Crystal & Space group & Case & Method & Remark & Result \\
\hline
PtSi$_{4}$Zr$_{4}$ & C2/m, No. 12 & - & DFT-r2SCAN & - & ⟨d$_{NN}$⟩ (Pt site, 4-fold coordination) 2.421 angstrom \\
Hg$_{3}$Se$_{3}$Te$_{4}$Zn$_{4}$ & R3m, No. 160 & -2% equibiaxial strain in (0001) & SG4 & - & cell volume per atom 27.5 A^3/atom \\
AlGaS$_{2}$Se & Cmc2$_{1}$, No. 36 & - & GLLB-SC & - & electron band mass 0.44 mₑ \\
Ti2TaMoSe8 & Cm & - & r²SCAN+rVV10 & - & density of states within about 0.4 eV of the Fermi energy 0.446 states/eV per atom; degree of spin polarisation around E$_{F}$ 16.99 %; largest local spin magnetic moment μ$_{spin}$ 0.338 μB \\
AlCoPt$_{3}$Ti$_{3}$ & C222, No. 21 & - & OFR2 & - & density of states within about 0.2 eV of the Fermi energy 0.695 states/eV per atom \\
MgZnSSe & P2/m & at 6 GPa & DFT-r2SCAN & - & distance from selenium to the furthest atom in its first coordination sphere 2.630 angstrom; volume strain ε$_{V}$ -6.363 % \\
Co5GaAs & P4/mmm & - & WC & - & density of states within about 0.2 eV of the Fermi energy 1.220 states/eV per atom; degree of spin polarisation around E$_{F}$ -58.25 %; largest local spin magnetic moment μ$_{spin}$ 1.634 μB \\
La2Ga2In2O & I4/mmm & - & HSEsol & doubtful: the average over energy may be far from the value at the Fermi level itself, and can even change the other way & density of states within about 0.2 eV of the Fermi energy 0.448 states/eV per atom \\
Cu$_{3}$NiTi$_{12}$ & I4/mmm, No. 139 & uniaxial strain ε = +1% along [110] & DFT-r2SCAN & - & density of states within about 0.4 eV of the Fermi energy 1.032 states/eV per atom; total energy per atom referenced to zero strain 0.548 meV atom⁻¹; applied uniaxial stress (σ > 0 for tension) 1.035 GPa \\
P$_{8}$SiSn$_{3}$Zn$_{4}$ & C2, No. 5 & ε$_{biax}$ = +2.4% in the (001) plane, all other strains zero & PET-MAD-S 1.6 (machine-learned potential) & - & total energy per atom referenced to zero strain 12.94 meV atom⁻¹; mean in-plane stress (negative in compression) 3.767 GPa \\
Cu$_{2}$GeSb$_{2}$SiTi$_{2}$ & P-4m2, No. 115 & lattice parameters set to Zr$_{2}$Cu$_{2}$GeSiSb$_{2}$ values & PBEsol+DMFT & - & highest long-lived on-site d-electron moment in the paramagnetic (PM) phase 0.086 μB; maximum equal-time d-shell moment 1.641 μB; quasiparticle mass enhancement factor m*/m$_{b}$ 1.112 \\
Ge$_{2}$MnNiSr & C2, No. 5 & - & DFT-HSE06 & doubtful: it includes the strain energy of another functional's geometry & energy relative to the ordered I-4m2 structure -11.45 meV atom⁻¹ \\